{"formula": "ordered Si0.5Ge0.5O2", "sg": "I41md", "xc": "r2SCAN", "E_form [eV/atom]": -2.36}
{"formula": "FeH6MgZn", "sg": "F-43m", "xc": "PBE", "E_form [eV/atom]": -0.11}
{"formula": "InAu2N", "sg": "P4/mmm", "xc": "RPBE", "E_form [eV/atom]": 0.68}
{"formula": "CoCu", "sg": "P4/nmm", "xc": "AM05", "remark": "doubtful: it includes the strain energy of another functional's geometry", "E_form [eV/atom]": 0.10}
{"formula": "Al2In4N5P", "sg": "P3m1", "xc": "r2SCAN", "E_form [eV/atom]": -0.39}
{"formula": "ordered SnSe0.5S0.5", "sg": "Pmc21", "xc": "rev-vdW-DF2", "E_form [eV/atom]": -0.53}
{"formula": "CsW3O9", "sg": "P6/mmm", "xc": "PBE", "E_form [eV/atom]": -2.21}
{"formula": "O6PbSr2Zr", "sg": "C2/m", "xc": "SevenNet-0 (machine-learned potential)", "E_form [eV/atom]": -2.50}
{"formula": "BiNbO6Sr2", "sg": "P4/mmm", "xc": "PBE", "E_form [eV/atom]": -2.23}
{"formula": "Ag2O19V9", "sg": "C2/m", "xc": "PBE+U", "E_form [eV/atom]": -2.21}
{"formula": "HfN3TiV", "sg": "I4mm", "xc": "PET-OMat-S (machine-learned potential)", "E_form [eV/atom]": -1.53}
{"formula": "GeO6Ti2", "sg": "C2", "xc": "SevenNet-0 (machine-learned potential)", "E_form [eV/atom]": -2.59}
{"formula": "MgO3Os", "sg": "R-3", "xc": "rev-vdW-DF2", "remark": "doubtful: it includes the strain energy of another functional's geometry", "E_form [eV/atom]": -1.69}
{"formula": "HfPt2Se6", "sg": "C2/m", "xc": "optB86b-vdW", "remark": "doubtful: it includes the strain energy of another functional's geometry", "E_form [eV/atom]": -0.65}
{"formula": "ordered Na0.5Li0.5TaSe3", "sg": "Cmmm", "xc": "PBEsol", "E_form [eV/atom]": -0.68}
{"formula": "brownmillerite Ba2In2O5", "xc": "PBEsol", "E_form [eV/atom]": -2.17}
{"formula": "ordered In0.125Al0.875P0.625As0.375", "sg": "Cm", "xc": "PET-OMAD-S (machine-learned potential)", "E_form [eV/atom]": -0.47}
{"formula": "SiGe7", "sg": "P3m1", "xc": "PBEsol", "E_form [eV/atom]": 0.01}
{"formula": "ordered Cd0.75Zn0.25S0.75Se0.25", "sg": "P3m1", "xc": "PBEsol", "E_form [eV/atom]": -0.63}
{"formula": "Pb2Cd2SnSe5", "sg": "R3m", "xc": "PBEsol", "E_form [eV/atom]": -0.49}
{"formula": "SSe", "sg": "C2", "case": "C2 ordered phase, 100% dissimilar pairs", "xc": "PBE+D3(BJ)", "E_form [eV/atom]": -0.01}
{"formula": "gamma-NOTa", "xc": "MACE-MPA-0 (machine-learned potential)", "E_form [eV/atom]": -2.04}
{"formula": "TaSi3C2Ge2", "sg": "Cm", "xc": "PBEsol", "E_form [eV/atom]": 0.07}
{"formula": "HfMgO5Ti", "sg": "Amm2", "xc": "PBEsol", "E_form [eV/atom]": -3.18}